DFT results

Formula & Space group & Theory & Spin splitting between the valence band edges [eV] & E_CBM(opposite spin) − E_CBM [eV] \\
\hline
Pu3SrTl2O12 & P-1 & r2SCAN+U & 0.01 & 0.05 \\
MnNiTb2O6 & P21/c & r2SCAN+U & 0.42 & 0.83 \\
ZnFe(O2)F5 & Imma & r2SCAN+U & 0.12 & 0.33 \\
UK2BrCl6 & P1 & r2SCAN+U & 0.02 & 0.51 \\
V2OF5 & C2 & r2SCAN+U & 2.79 & 1.08 \\
C16H28Cl6MnN4 & P-1 & r2SCAN+rVV10 & 1.47 & 0.00 \\
Rb2SrUS4 & P2/m & r2SCAN+rVV10 & 1.45 & 0.90 \\
Ba7MnFe6F34 & C2/m & r2SCAN+U & 2.05 & 0.10 \\
GdCeSe3 & Pnma & r2SCAN+rVV10 & 0.66 & 0.01 \\
MnCsICl6 & C2 & r2SCAN+U+rVV10 & 0.05 & 1.92 \\
TiMn7Ca3Sr5O24 & Cm & r2SCAN+U & 0.05 & 0.00 \\
Ti8K3O17 & Cm & r2SCAN+U & 3.01 & 0.02 \\
MoFrBr6 & C2/c & r2SCAN+U+rVV10 & 0.27 & 1.42 \\
C18H18Cu3N18Na2O6 & P-1 & r2SCAN+rVV10 & 0.03 & 1.07 \\
(NH4)2CrF5·6H2O & P-3c1 & r2SCAN+U+rVV10 & 1.34 & 0.40 \\
PaLa2Cs2Se6 & C2/m & r2SCAN+rVV10 & 1.82 & 0.08 \\
Sn2NpLiBr8 & P2/m & r2SCAN+U & 0.36 & 0.15 \\
MnSbO4 & Pbcn & r2SCAN+U & 1.26 & 1.21 \\
CuEuSF & P4/nmm & DFT-r2SCAN & 1.57 & 0.38 \\
C16H14CuI2N2O5 & P-1 & r2SCAN+rVV10 & 0.00 & 0.58 \\
C28H46Mn & P-1 & r2SCAN+rVV10 & 0.71 & 1.28 \\
Gd2ZnS2O14Te2 & P-1 & DFT-r2SCAN & 0.02 & 0.19 \\
PuPaKS4 & Imma & r2SCAN+rVV10 & 2.29 & 0.91 \\
C16H6O10V2 & I4122 & r2SCAN+rVV10 & 1.30 & 0.76 \\
VAuTlCl6 & P1 & r2SCAN+U+rVV10 & 0.19 & 1.01 \\
Y5Gd11O24 & C2 & DFT-r2SCAN & 0.02 & 0.02 \\
Os2SrF11 & I4/mcm & DFT-r2SCAN & 1.06 & 1.79 \\
NH4NiGa2(PO4)3·2H2O & C2/c & r2SCAN+U & 0.14 & 0.23 \\
CrSI & Pmmn & r2SCAN+rVV10 & 0.19 & 1.06 \\
BaMo(PO4)2 & P-3 & r2SCAN+U & 1.29 & 1.23 \\
AlNiMg30O32 & P4/mmm & r2SCAN+U & 1.00 & 0.03 \\
GaGdGe2O7 & P21/c & DFT-r2SCAN & 0.02 & 0.06 \\